First-principles data

[HSE06] Na₂TlPO₄(100) surface [I-42m, #121], 8.4 Å film: surface energy γ = 0.5 J/m2
[LDA] Sr-Pd-In-Ga compound SrPdIn₂Ga₂ [Cmc2₁, #36]: E_f = -0.5 eV per atom
[PBEsol] Y₃PSb₂(100) surface [I4/mmm, #139], 4.2 Å film: electron affinity = 3.7 eV
[r2SCAN] nickel phosphide Ni₃P [P1, #1], chlorine replacing phosphorus (Cl_{P}), 1 in 8: DOS within ~0.4 eV of E_F = 0.673 states/eV per atom
[MACE-MPA-0 (machine-learned potential)] Ca₃SO₅ [Imm2, #44]: G_H = 31.16 GPa, polycrystalline Young's modulus (Hill) = 82.43 GPa, highest zone-center phonon frequency of the computed cell = 835.5 1/cm, ν_H = 0.323, isotropic aggregate V_P = 6.459 km/s, polycrystalline shear wave velocity = 3.305 km/s
[HSE03] Ru-Rh-Al compound RuRh₅Al₆ [Immm, #71], (001)-oriented surface, 6.3 Å film (remark: doubtful): work function Φ = 4.7 eV
[r2SCAN+SOC] Nb-Rh compound NbRh [P4/mmm, #123], tantalum replacing rhodium (Ta_{Rh}), 1 in 16: DOS within ~0.4 eV of E_F = 0.757 states/eV per atom
[HSE06] francium sodium indium fluoride Fr₂NaInF₆ [Fm-3m, #225], (110)-oriented surface, 6.4 Å film: ionization energy = 8.7 eV
[PBEsol] tin oxide Sn₃O₄ [Pbam, #55]: CBM effective mass = 0.36 m_0
[r2SCAN] orthorhombic CaVO₃(100) surface, 5.3 Å film: DOS within ~0.4 eV of E_F = 0.398 states/eV per atom
[optB88-vdW] Rh [Fm-3m], (001) surface, 17.0 Å film (remark: doubtful: it includes the strain energy of another functional's geometry): surface energy γ = 2.7 J/m2
[r2SCAN+D3(BJ)-ATM+SOC] HfPdAgAl [F-43m], (110) surface, 6.8 Å film: computed E_g = 0.0 eV
[optB88-vdW] Zr7TaC4N4 [Pm], Hf substituting for Zr (site 5 of 7), 14.3% Hf: DOS within ~0.4 eV of E_F = 0.312 states/eV per atom
[mBEEF] magnesium gallium nitride Mg₄Ga₂N [I4₁/amd, #141] (remark: doubtful: it includes the strain energy of another functional's geometry): E_f = -0.4 eV per atom
[HSE06] In2SbSe [P4/mmm], (110) surface, 14.8 Å film (remark: doubtful: it includes the strain energy of another functional's geometry): surface energy γ = 0.2 J/m2
[r2SCAN+SOC] Y2PtTe [R3m], (11-20) surface, 12.4 Å film: DOS within ~0.2 eV of E_F = 0.356 states/eV per atom